DFT results

According to r2SCAN + Landauer transport, the fcc-Ir(111)/melt-quenched-TaN/fcc-Ir(111) stack with a barrier of about 15 Å (mean of 3 small samples, listed from the bottom up, close-packed rows parallel, the two leads twinned) (remark: this method missed its lab check on sharp joins of pure metals; a learned potential made the glass) has a resistance-area product of 7.08 fΩ m².

According to PBEsol + Landauer transport, the Σ5 (310)[001] symmetric tilt grain boundary in CsCl-type RhAl (remark: the same calculation in r2SCAN missed its lab check on pure metals' clean boundaries) has a resistance-area product of 1.97 fΩ m², a R̄ of 47.7 % and a G/A (Landauer) of 0.2419 ×10¹⁵ S/m².

According to PBEsol + Landauer transport, the asymmetric 43.1° grain boundary (3 -15 5)/(13 -9 3) (Σ37) in CsCl-type RuAl (remark: the same calculation in r2SCAN missed its lab check on pure metals' clean boundaries) has a resistance-area product of 1.53 fΩ m², an average reflection probability R for electrons incident from the (3 -15 5) grain of 66.8 %, an average reflection probability R for electrons incident from the (13 -9 3) grain of 67.8 % and a G/A (Landauer) of 0.4390 ×10¹⁵ S/m².

According to r2SCAN + Landauer transport, the Σ27 (552)[1-10] symmetric tilt grain boundary in fcc Ir (remark: this method missed its lab check) has a resistance-area product of 0.645 fΩ m², a R̄ of 56.1 % and a G/A (Landauer) of 0.8686 ×10¹⁵ S/m².

At the r2SCAN + Landauer transport level, the C40 TaSi2(0001)/C40 TaSi2(0001) interface with 6.7 × 10¹⁴ O atoms/cm² (sequence from the lowest layer up, close-packed atomic rows parallel to each other) (remark: this method missed its lab check on sharp joins of pure metals; an idealized interface; a lower structure may exist) shows a resistance-area product of 6.57 fΩ m², a R̄ of 69.1 % and a G/A (Landauer) of 0.1052 ×10¹⁵ S/m².

According to LAK + Landauer transport, the asymmetric 35.4° grain boundary (1 -4 1)/(-11 -4 5) (Σ27) in bcc Nb (remark: the same calculation in r2SCAN missed its lab check; may depend on the cell's size; a form of nearly equal energy has another resistance) has a resistance-area product of 0.720 fΩ m², an average reflection probability R for electrons incident from the (1 -4 1) grain of 57.8 %, an average reflection probability R for electrons incident from the (-11 -4 5) grain of 57.2 % and a G/A (Landauer) of 0.7985 ×10¹⁵ S/m².

At the PBEsol + Landauer transport level, the asymmetric 41.0° grain boundary (1 -11 7)/(3 -3 1) (Σ57) in bcc Mo (remark: the same calculation in r2SCAN missed its lab check; a form of nearly equal energy has another resistance) shows a resistance-area product of 0.957 fΩ m², an average reflection probability R for electrons incident from the (1 -11 7) grain of 54.3 %, an average reflection probability R for electrons incident from the (3 -3 1) grain of 53.9 % and a G/A (Landauer) of 0.5650 ×10¹⁵ S/m².

According to LAK + Landauer transport, the W/O/W sandwich with bcc (001) leads and an O coverage of 8.3 atoms/nm² (sequence from the lowest layer up, close-packed atomic rows parallel to each other) (remark: the same calculation in r2SCAN missed its lab check on sharp joins of pure metals; an idealized interface; a lower structure may exist) has a resistance-area product of 1.41 fΩ m², a R̄ of 52.2 % and a G/A (Landauer) of 0.3706 ×10¹⁵ S/m².

According to PBEsol + spin-orbit coupling + Landauer transport, the antiphase boundary on (0 1 1) with displacement vector 1/2[1 0 0] in fluorite PtAl2 (remark: the same calculation in r2SCAN missed its lab check on pure metals' clean boundaries) has a resistance-area product of 0.919 fΩ m², a R̄ of 44.0 % and a G/A (Landauer) of 0.4790 ×10¹⁵ S/m².

According to LAK + Landauer transport, the N-terminated rock-salt TiN(111) / CsCl-type RuAl(110) junction (listed from the bottom up, matched at 10:6 surface cells, strained by up to 1.2%, each crystal's close-packed rows turned from the last one's by 19°) (remark: the same calculation in r2SCAN missed its lab check on sharp joins of pure metals; an idealized interface) has a resistance-area product of 1.63 fΩ m², a mean electron reflectivity (incidence from the lower TiN) of 68.0 %, a mean R for electrons entering the interface from the upper RuAl of 69.0 % and a G/A (Landauer) of 0.4213 ×10¹⁵ S/m².

According to PBEsol + Landauer transport, the (10-14)[1-210] symmetric tilt GB in hcp Ru (remark: the same calculation in r2SCAN missed its lab check) has a resistance-area product of 0.508 fΩ m², a R̄ of 46.9 % and a G/A (Landauer) of 0.9240 ×10¹⁵ S/m².

At the PBEsol + Landauer transport level, the Σ9 (221)[1-10] symmetric tilt grain boundary in rock-salt ZrN (remark: the same calculation in r2SCAN missed its lab check on pure metals' clean boundaries) shows a resistance-area product of 1.64 fΩ m², a R̄ of 65.5 % and a G/A (Landauer) of 0.3987 ×10¹⁵ S/m².

At the PBEsol + Landauer transport level, the CoSi2/O/CoSi2 stack (fluorite (111) leads, both Si-terminated, 14.7 O atoms/nm²) (from the lower lead upward, close-packed rows aligned, the leads mutually twinned) (remark: the same calculation in r2SCAN missed its lab check on sharp joins of pure metals; an idealized interface) shows a resistance-area product of 42.9 fΩ m², a R̄ of 97.3 % and a G/A (Landauer) of 0.02268 ×10¹⁵ S/m².

According to PBEsol + Landauer transport, the asymmetric 31° grain boundary (-5 -3 4)/(-3 2 1) in θ-CuAl2 (remark: the same calculation in r2SCAN missed its lab check on pure metals' clean boundaries) has a resistance-area product of 0.932 fΩ m², an average reflection probability R for electrons incident from the (-5 -3 4) grain of 48.5 %, an average reflection probability R for electrons incident from the (-3 2 1) grain of 46.9 % and a G/A (Landauer) of 0.5121 ×10¹⁵ S/m².

According to r2SCAN + Landauer transport, the fcc-Cu(111)/melt-quenched-W2C/fcc-Cu(111) stack with a barrier of about 10 Å (lowest-energy of 3 small structures, listed bottom→top, close-packed directions aligned, lower and upper leads twinned) (remark: this method missed its lab check on sharp joins of pure metals; a learned potential made the glass) has a resistance-area product of 2.31 fΩ m², a R̄ of 72.1 % and a G/A (Landauer) of 0.3114 ×10¹⁵ S/m².

At the PBEsol + Landauer transport level, the Σ9 (111)/(-1-15)[1-10] asymmetric tilt grain boundary in bcc Ta (remark: the same calculation in r2SCAN missed its lab check; may depend on the cell's size) shows a resistance-area product of 1.01 fΩ m², an average reflection probability R for electrons incident from the (111) grain of 64.0 %, an average reflection probability R for electrons incident from the (-1-15) grain of 64.9 % and a G/A (Landauer) of 0.6355 ×10¹⁵ S/m².

According to r2SCAN + Landauer transport, the fcc Cu(111) / Al2Mo-terminated R-3c Al5Mo(0001) junction (written bottom/top, 4:1 surface unit cells matched, mismatch strain up to 1.6%, each crystal twisted by 28° from the previous one (close-packed rows)) (remark: this method missed its lab check on sharp joins of pure metals; an idealized interface; may not be converged) has a resistance-area product of 7.54 fΩ m², a mean reflection coefficient for electrons arriving from the bottom Cu layer of 90.3 %, a mean R for electrons entering the interface from the upper Al5Mo of 71.7 % and a G/A (Landauer) of 0.1074 ×10¹⁵ S/m².

According to LAK + Landauer transport, the fcc Cu(001) / 7 C atoms per nm² / fcc Cu(001) junction (listed from the bottom up, close-packed rows parallel) (remark: the same calculation in r2SCAN missed its lab check on sharp joins of pure metals; an idealized interface) has a resistance-area product of 0.506 fΩ m², a R̄ of 35.9 % and a G/A (Landauer) of 0.7102 ×10¹⁵ S/m².

According to r2SCAN + Landauer transport, the hcp Ru(0001) / melt-quenched W2B (thickness ≈ 10 Å) / hcp Ru(0001) trilayer (mean of 3 small samples, listed from the bottom up, close-packed rows parallel) (remark: this method missed its lab check on sharp joins of pure metals; a learned potential made the glass; the film has reacted with the leads) has a resistance-area product of 2.30 fΩ m².

According to PBEsol + Landauer transport, the fcc Rh(111) / 1 atomic plane of bcc Mo(110) / fcc Rh(111) junction (layers named in order from the bottom, domain matching 6:5:6 in surface cells, strain within 3%, close-packed rows offset in azimuth by 19° then 19° relative to the preceding layer, one lead twinned relative to the other) (remark: the same calculation in r2SCAN missed its lab check on sharp joins of pure metals; an idealized interface; a layer is distorted or partly rebuilt) has a resistance-area product of 0.798 fΩ m², a R̄ of 64.0 % and a G/A (Landauer) of 0.8019 ×10¹⁵ S/m².

At the r2SCAN + Landauer transport level, the hcp Ru(0001) / D022 Al3Nb(112) junction (listed from the bottom up, matched at 13:3 surface cells, strained by up to 2%, each crystal's close-packed rows turned from the last one's by 21°) (remark: this method missed its lab check on sharp joins of pure metals; an idealized interface; sensitive to the cell, as the crystal has few channels) shows a resistance-area product of 8.59 fΩ m², a mean reflection coefficient for electrons arriving from the bottom Ru layer of 95.8 %, a mean R for electrons entering the interface from the upper Al3Nb of 25.2 % and a G/A (Landauer) of 0.07043 ×10¹⁵ S/m².

According to LAK + Landauer transport, the Σ43 (335)[1-10] symmetric tilt grain boundary in rock-salt TiN (remark: the same calculation in r2SCAN missed its lab check on pure metals' clean boundaries) has a resistance-area product of 1.23 fΩ m², a R̄ of 61.6 % and a G/A (Landauer) of 0.5007 ×10¹⁵ S/m².

According to LAK + Landauer transport, the Ir/Ru/Ir sandwich with fcc (111) leads and a 4-plane hcp Ru(0001) spacer (bottom → top, strain ε_max = 0.4%, 0° between close-packed rows, aligned leads) (remark: the same calculation in r2SCAN missed its lab check on sharp joins of pure metals; an idealized interface) has a resistance-area product of 0.386 fΩ m², a R̄ of 41.6 % and a G/A (Landauer) of 1.079 ×10¹⁵ S/m².

According to r2SCAN + Landauer transport, the CsCl-type RuAl(110) / Ta-terminated rock-salt TaN(111) (7 atomic planes) / CsCl-type RuAl(110) junction (bottom-to-top order, 8:12:8 commensurate interface supercell (surface cells per layer), max. strain 3%, layer-to-layer twist of close-packed rows 7°, then 7°) (remark: this method missed its lab check on sharp joins of pure metals; an idealized interface; it has moments that may be an artifact) has a resistance-area product of 3.69 fΩ m², a R̄ of 83.3 % and a G/A (Landauer) of 0.2258 ×10¹⁵ S/m².